DFT (PBEsol) predicts that the Fe$_{\mathrm{Zn}}$ defect (site 1 of 2) in Zn$_{2}$MgO$_{3}$ (P6$_{3}$mc) (1 in 12) has an energy of substitution of 1.50 eV.
DFT-LDA predicts that the Br$_{\mathrm{Se}}$ defect (site 3 of 3) in WMoSSe$_{3}$ (P3m1) (1 in 12) (remark: doubtful: it includes the strain energy of another functional's geometry) has an energy of substitution of 0.56 eV.
DFT (PBEsol) gives Sn substituting for As (site 5 of 6) in InGa2As3 (P3m1) (1 in 18) (remark: doubtful: it includes the strain energy of another functional's geometry) an energy of substitution of 1.51 eV.
DFT (PBE) gives Ba substituting for La in LaRu2P2 (I4/mmm) (1 in 5) an energy of substitution of 0.99 eV.
PET-OMat-S (machine-learned potential) predicts that the Ga$_{\mathrm{Pt}}$ defect in orthorhombic platinum monosilicide (1 in 16) has an energy of substitution of 2.48 eV.
LAK predicts that the Sn$_{\mathrm{Ga}}$ defect (site 3 of 3) in AlGa$_{3}$As$_{3}$Sb (P3m1) (1 in 12) (remark: doubtful: it includes the strain energy of another functional's geometry) has an energy of substitution of 1.51 eV.
DFT (PBE) predicts that the Hf$_{\mathrm{In}}$ defect (next to 1 As and 3 P) in Ga$_{4}$In$_{2}$P$_{5}$As (P1) (1 in 4) (remark: doubtful: it includes the strain energy of another functional's geometry) has an energy of substitution of 0.10 eV.
rev-vdW-DF2 gives the Ni$_{\mathrm{Li}}$ defect (3-fold site) in SnCaLi (P$\bar{6}$m2) (1 in 12) (remark: doubtful: it includes the strain energy of another functional's geometry) an energy of substitution of 1.00 eV.
RPBE gives the W$_{\mathrm{Mo}}$ defect in ReMoS$_{2}$Te$_{2}$ (Imm2) (1 in 4) (remark: doubtful: it includes the strain energy of another functional's geometry) an energy of substitution of 0.47 eV.
DFT (PBE) gives the C$_{\mathrm{N}}$ defect in AlTi$_{2}$N (P6$_{3}$/mmc) (1 in 8) (remark: doubtful: it includes the strain energy of another functional's geometry) an energy of substitution of 1.75 eV.
PBE+D3(BJ) predicts that the Cl$_{\mathrm{Se}}$ defect (site 6 of 7) in W$_{2}$Ta$_{2}$Se$_{7}$Te (P1) (1 in 14) has an energy of substitution of -0.49 eV.
DFT (PBE) predicts that the Cu$_{\mathrm{Zn}}$ defect in spinel zinc gallium oxide (1 in 4) (remark: doubtful: it includes the strain energy of another functional's geometry) has an energy of substitution of 2.60 eV.
optB88-vdW predicts that the Mo$_{\mathrm{W}}$ defect in WNbNaO$_{6}$ (R3) (1 in 4) (remark: doubtful: it includes the strain energy of another functional's geometry) has an energy of substitution of 1.08 eV.
DFT-LDA predicts that the N$_{\mathrm{C}}$ defect (next to 3 Si) in GeSiC$_{2}$ (P3m1) (1 in 18) has an energy of substitution of -0.68 eV.
PET-OMat-S+D3(BJ) (machine-learned potential) gives the Ti$_{\mathrm{Mn}}$ defect (site 1 of 2) in triclinic Al$_{11}$Mn$_{4}$ (1 in 8) an energy of substitution of 0.27 eV.
DFT (PBE) predicts that the Te$_{\mathrm{I}}$ defect in Ba$_{2}$CsPI$_{2}$ (P$\bar{6}$m2) (1 in 8) (remark: doubtful: it includes the strain energy of another functional's geometry) has an energy of substitution of 1.24 eV.